[HSE06 (partly with r²SCAN force constants) + T-matrix and Boltzmann transport] diamond (carbon), substitutional sodium, neutral, 3 unpaired electrons, 1e20 defects/cm³, 300 K, relaxation-time approximation (remark: the same calculation in r2SCAN missed its lab check; leaves out scattering by the defect's spin or reorientation; from a small supercell, whose images affect the defect strongly; rough, as an atom is too loosely held to be harmonic): frequency at which the cumulative κ_L reaches 50% of its total = 10 THz, cutoff phonon mean free path for 50% accumulation of κ_lat = 300 nm
[rev-vdW-DF2] atomic N on the Si-terminated hexagonal MoSi2(10-11) surface, 1.4 N atoms/nm², most stable site (remark: this method missed its lab check on pure metals): N chemisorption energy (gas ref. NH3 − 3/2 H2, exothermic negative) = 0.33 eV
[ωB97M-V/C-PCM//B3LYP-D4] Ge–Cl bond-breaking reaction of Ge(OH)3-Cl with HF in water, 3 further explicit waters, etchant at 1 mol/L, associative path (remark: this method missed its lab check): Gibbs free energy of association of the separated reactants into the reactant complex at 25 °C = 19.3 kJ/mol, ΔG_TS1 referenced to the separate reactants (Ge–F bond making and H transfer, T = 25 °C) = 35.6 kJ/mol, relative Gibbs energy of intermediate 1 (adduct, 25 °C, separated reactants = 0) = 10.6 kJ/mol, TS2 free energy referenced to the free reactants (H-transfer step, T = 25 °C) = 7.9 kJ/mol, Gibbs free energy of the second intermediate (adduct) relative to the separated reactants at 25 °C = 1.4 kJ/mol, free energy of the product complex with respect to the isolated reactants at 25 °C = 20.8 kJ/mol
[r²SCAN-D4/SMD//B3LYP-D4] wet-etch step in which F⁻(aq) cleaves the Si-Si bond of SiH2(OH)-Si(GeH3)3 (cluster model of SiGe), 3 further explicit waters, etchant at 1 mol/L, associative path (remark: this method missed its lab check): Gibbs free energy of association of the separated reactants into the reactant complex at 25 °C = 22.3 kJ/mol, first transition-state free energy referenced to the reactants at infinite separation (silicon–fluorine bond formation, 25 °C) = 37.9 kJ/mol, relative Gibbs energy of intermediate 1 (adduct, 25 °C, separated reactants = 0) = 31.9 kJ/mol, Gibbs energy of the 2nd intermediate with respect to the infinitely separated reactants at 25 °C (bond ruptured, new group attached to the centre) = 18.4 kJ/mol, Gibbs free energy change at 25 °C from the isolated reactants to the third transition state (transfer of hydrogen) = 16.4 kJ/mol, free energy of the product complex with respect to the isolated reactants at 25 °C = -48.4 kJ/mol
[r²SCAN] a-InGaZnO (In:Ga:Zn = 2:3:1), O atom (bonded to 1 In and 2 Ga; 2.62 Å from the defect) at interstitial H (charge -1; as H on metal; nearest metals Ga at 1.6 Å, Zn at 1.7 Å, Ga at 2.5 Å, Ga at 3.0 Å and In at 3.0 Å) (remark: not checked against measurements; a learned potential made the glass; usually not the lowest form at this charge; includes a lasting rearrangement of the glass; without the cell's charged background, about 0.2 eV higher per unit of positive charge; with the core hole its sign may differ): O 1s XPS binding energy shift (initial-state approximation) referenced to the mean of all O sites in the defect-free film = -0.60 eV, initial-state contribution to the O 1s binding energy shift, referenced to the same atom with no defect present = 0.12 eV
[harmonic transition-state theory on r²SCAN+rVV10//rev-vdW-DF2] CH3C(C)CHCCH3(a) → CH3C(C)CHCCH2(a) + H(a) on the Ru(0001) facet (remark: the same calculation in rev-vdW-DF2 missed its lab check on barriers): log10 k_fwd (s⁻¹) at 200 °C = 10.4, log10 k_fwd (s⁻¹) at 300 °C = 10.9, log10 k_fwd (s⁻¹) at 400 °C = 11.3, lg(k_rev/s⁻¹) at 300 °C, site-normalised, unit coverages = 7.3
[DD-r²SCAN + one-dimensional multiphonon theory with HSE06 coupling] InGaZnO4 (IGZO) [P2/m], technetium on the gallium site, with its cations ordered, net spin 1 μB at charge +3 and 2 μB at charge +2 (remark: the repulsion is overstated; such values missed their lab check badly, and real capture can be far faster): direct NMP hole capture cross section, 300 K, charge state +2 = 1.2e-21 cm²
[harmonic transition-state theory on optB88-vdW//rev-vdW-DF2] surface reaction NH3_ads → NH2_ads + H_ads on Rh(111) with 2.0 × 10¹⁴ cm⁻² of preadsorbed CH2CHCH2, 1.01 nm² cell (remark: the same calculation in rev-vdW-DF2 missed its lab check on clean surfaces' barriers): log10 k_fwd (s⁻¹) at 200 °C = 1.2, log10 k_fwd (s⁻¹) at 300 °C = 3.3, log10 k_fwd (s⁻¹) at 400 °C = 4.7, lg(k_rev/s⁻¹) at 300 °C, site-normalised, unit coverages = 3.7, log10 of the reactive sticking coefficient at 300 °C, neglecting site blocking by the layer = -4.9
[rev-vdW-DF2] CHCCHCHCHC(ads) → CCHCHCHC(ads) + CH(ads) on Cu(111) (remark: not checked against measurements): energy of reaction with all species adsorbed separately = 1.26 eV
[r²SCAN+rVV10] scandium-doped AlN, hexagonal BN-like polymorph with planarity enforced, 37.5% cation-site doping, stress-free, one quasi-random Al30Sc18N48 cell (remark: not checked against measurements): energy relative to the wurtzite phase = 55.7 meV per formula unit
[CCSD(T)//ωB97X-D3(BJ)] the gas-phase dissociation AlMe2(OH) → AlMe2 + OH (remark: not checked against measurements): bond dissociation energy (BDE) at 0 K = 5.66 eV
[HSE06 on r²SCAN geometries] non-crystalline In-Ga oxide of metal composition In:Ga = 2:1, In atom (with a share of the trapped electrons; neighbours O at 2.18, 2.18, 2.18 and 2.21 Å; nearest metal In at 2.82 Å; 1.88 Å from the defect) at an O vacancy holding one H (charge -1; as H on metal; the missing O was bonded to 2 In and 1 Ga; nearest metals In at 1.4 Å, In at 1.9 Å, Ga at 2.2 Å, In at 3.4 Å and In at 3.4 Å) (remark: such values missed their lab check, which had only other elements; a learned potential made the glass; metals trap two of the electrons, and in HSE06 such forms are almost never as stable as charge +1): C_Q(¹¹⁵In) = 294 MHz, quadrupole asymmetry parameter η = 0.73
[ωB97M-V/C-PCM//B3LYP-D4] aqueous Si–C hydrolysis by H2O in SiC or SiCO modeled as a Si(CH2SiH3)(OH)2-CH2SiH3 cluster, 3 further explicit waters, in pure water, direct path with no adduct (remark: this method missed its lab check): activation free energy at 25 °C (largest rise from the reactants or any earlier minimum) = 193.8 kJ/mol, common logarithm of the transition-state theory (TST) rate per bond per second in pure water at 25 °C = -21.2
[transition-state theory on HSE06-D3(BJ)//r²SCAN+rVV10] bare Si(100), with buckled dimers (p(2×2)), SiH3Cl adsorbed, 1.18 nm² cell (remark: not checked against measurements): Arrhenius E_a for molecular desorption at 250 °C = 0.51 eV, log10 of the molecular desorption rate constant in s⁻¹ at 150 °C = 9.1, log10 of the molecular desorption rate constant in s⁻¹ at 250 °C = 10.3, log10 of the molecular desorption rate constant in s⁻¹ at 350 °C = 11.1, log10 of the molecular desorption rate constant in s⁻¹ at 450 °C = 11.7
[scalar-relativistic ωB97M-V] pair of neutral Be and Nb atoms in vacuum, lowest electronic state found, relative to the separate atoms (remark: not checked against measurements): interaction energy ΔE_int at 0.8 Å = 84.86 eV, interaction energy ΔE_int at 0.9 Å = 52.52 eV, interaction energy ΔE_int at 1 Å = 32.38 eV, interaction energy ΔE_int at 1.1 Å = 20.13 eV, interaction energy ΔE_int at 1.2 Å = 12.83 eV, interaction energy ΔE_int at 1.3 Å = 8.541 eV
[rev-vdW-DF2] Ir(MeCp)(chd) adsorbed on Ir(111) precovered with 7.4 O per nm², 1.61 nm² cell, chd: 1,3-cyclohexadiene (remark: an adsorbed state may be short-lived): net atoms-in-molecules (AIM) charge of the adsorbate = 0.50 e, adsorption-induced work function shift Δφ = -1.72 eV, highest-frequency harmonic mode of the adsorbate = 3145 cm-1